{"compound": "hexagonal Ti₂PSb", "space_group": "P6₃/mmc, No. 194", "system": "+1% uniaxial strain along [11-20]", "method": "HSE12s", "mean atomic volume [A^3/atom]": 18}
{"compound": "TiNb5Ga2C2", "space_group": "Amm2", "system": "on the lattice of Zr5TiGa2C2", "method": "r2SCAN", "density of electronic states g(E) within roughly 0.2 eV on either side of the Fermi level [states/eV per atom]": 0.509, "Voigt–Reuss–Hill shear modulus [GPa]": 61.13, "VRH Young's modulus [GPa]": 138.5, "isotropic Poisson ratio (VRH)": 0.133, "polycrystalline P-wave velocity [km s⁻¹]": 4.710, "polycrystalline shear wave velocity [km s⁻¹]": 3.066}
{"compound": "orthorhombic Sc₂Sb₂Se₃Te₃", "space_group": "Imm2, No. 44", "method": "PET-MAD-S 1.6 (machine-learned potential)", "mean atomic volume [A^3/atom]": 28}
{"compound": "monoclinic CdAu₂GeS₃Te", "space_group": "Cm, No. 8", "method": "PBEsol", "formation energy from the elements [eV atom⁻¹]": -0.2}
{"compound": "orthorhombic Mn₂La₂O₅", "space_group": "Pbam, No. 55", "method": "HSE06", "net magnetic moment μ [Bohr magnetons per atom]": 0.9}
{"compound": "hexagonal Sr₃Sb₂P", "space_group": "P6̄2m, No. 189", "method": "LDA", "remark": "doubtful: it includes the strain energy of another functional's geometry", "formation energy from the elements [eV atom⁻¹]": -1.1}
{"compound": "tetragonal PdMoTiZr", "space_group": "P4mm, No. 99", "method": "r2SCAN", "theoretical band-gap energy [eV]": 0.0}
{"compound": "rhombohedral Al₃In₄N₇", "space_group": "R3m, No. 160", "system": "on the lattice of Sc4Al3N7", "method": "CAM-B3LYP+SOC", "theoretical band-gap energy [eV]": 6.1}